r2SCAN+D4+SOC gives the Cd-Cu compound Cd5Cu (P4/mmm) a density of states within about 0.2 eV of the Fermi level of 0.348 states/eV per atom.

hybrid DFT (HSE06) predicts that LaZn5P (P4/mmm) has a density of states within about 0.2 eV of the Fermi level of 0.418 states/eV per atom.

MS1 gives 2H-TaS2 (P63/mmc) ((0001) biaxial strain, ε = -1.5%) a density of states within about 0.2 eV of the Fermi level of 0.724 states/eV per atom.

optB88-vdW predicts that LaCuSb (lanthanum copper antimonide) (P63/mmc) has a density of states within about 0.2 eV of the Fermi level of 0.893 states/eV per atom.

optB86b-vdW gives Hf3SSe2Te3 (P3m1) a density of states within about 0.2 eV of the Fermi level of 0.207 states/eV per atom.

DFT (r2SCAN) predicts that Sr2CoO3 (Immm) (on the lattice of Ca2CoO3) has a density of states within about 0.2 eV of the Fermi level of 0.187 states/eV per atom, a spin polarisation near the Fermi level of -99.90 % and a largest spin moment on one atom of 0.908 μB.

vdW-DF3-opt2 gives β1-AlCu3 (Fm-3m) a density of states within about 0.2 eV of the Fermi level of 0.267 states/eV per atom and a mean Fermi velocity of 11.80 10⁵ m/s.

SOGGA gives Ge2Pb5C (Pmm2) a density of states within about 0.2 eV of the Fermi level of 0.395 states/eV per atom.

hybrid DFT (HSE06) gives SrLaO4 (strontium lanthanum oxide) (Cm) ((100) biaxial strain, ε = +2.25%) a density of states within about 0.2 eV of the Fermi level of 0.432 states/eV per atom.

DFT (r2SCAN) predicts that V3NbRu2 (P4/mmm) has a density of states within about 0.2 eV of the Fermi level of 1.057 states/eV per atom, a Drude plasma energy (mean over directions) of 4.172 eV, a Drude plasma energy (in the basal plane) of 4.267 eV, a Drude plasma energy (along c) of 3.974 eV, a resistivity times mean free path, ρλ (mean over directions) of 10.43 10⁻¹⁶ Ω m² and a resistivity times mean free path, ρλ (in the basal plane) of 10.32 10⁻¹⁶ Ω m².

r2SCAN+D3(BJ) gives ordered ZrCuGe0.5Si0.5As (P-4m2) a density of states within about 0.2 eV of the Fermi level of 0.155 states/eV per atom.

DFT (PBEsol) predicts that Pt2Mo-type Ni2V has a density of states within about 0.2 eV of the Fermi level of 0.849 states/eV per atom and a mean Fermi velocity of 3.507 10⁵ m/s.

DFT (PBEsol) gives the V-Mo-Ir-Cu compound VMoIrCu (Pmmm) a density of states within about 0.2 eV of the Fermi level of 0.677 states/eV per atom, a mean Fermi velocity of 4.211 10⁵ m/s, a shear modulus (Hill average) of 112.8 GPa, a Young's modulus (Hill average) of 296.2 GPa, a Drude plasma energy (mean over directions) of 5.725 eV and a resistivity times mean free path, ρλ (mean over directions) of 8.103 10⁻¹⁶ Ω m².

DFT (r2SCAN) gives the Nb-Cu-Al compound Nb2CuAl (I4/mmm) a density of states within about 0.2 eV of the Fermi level of 0.490 states/eV per atom, a mean Fermi velocity of 5.065 10⁵ m/s, a Drude plasma energy (mean over directions) of 5.350 eV, a Drude plasma energy (in the basal plane) of 6.201 eV, a Drude plasma energy (along c) of 2.994 eV and a resistivity times mean free path, ρλ (mean over directions) of 10.80 10⁻¹⁶ Ω m².

hybrid DFT (HSE06) predicts that HfMoGe2 (hafnium molybdenum germanide) (Imm2) has a density of states within about 0.2 eV of the Fermi level of 0.565 states/eV per atom and a mean Fermi velocity of 3.021 10⁵ m/s.

DFT (PBEsol) gives Pt3Si2 (platinum silicide) (P-3m1) (in the Ir3Si2 lattice) a density of states within about 0.2 eV of the Fermi level of 0.591 states/eV per atom, a Drude plasma energy (mean over directions) of 6.575 eV, a Drude plasma energy (in the basal plane) of 6.714 eV, a Drude plasma energy (along c) of 6.289 eV, a resistivity times mean free path, ρλ (mean over directions) of 7.621 10⁻¹⁶ Ω m² and a resistivity times mean free path, ρλ (in the basal plane) of 7.365 10⁻¹⁶ Ω m².